Within TASK, an O vacancy with 2 N in place of 2 O beside it near the interface of amorphous HfO2 on amorphous In3GaZn2O8 (0.5 Å into the amorphous In3GaZn2O8 from interface 1) (remark: one site in one model; the glass itself may hold the carrier; the same calculation in HSE06 missed its lab check) is found to have a Fermi level above the amorphous In3GaZn2O8 VBM at which charge states 0 and -2 have equal formation energy of 1.42 eV.

near-interface oxygen vacancy in a-Al2O3/a-In3GaZn2O8 (3.2 Å into the amorphous Al2O3 from interface 2, at a site bonded to 3 Al) was studied in HISS (remark: one site in one model; one charge is only metastable; the same calculation in HSE06 missed its lab check), where its Fermi level above the amorphous In3GaZn2O8 VBM at which charge states +1 and 0 have equal formation energy equals 3.38 eV.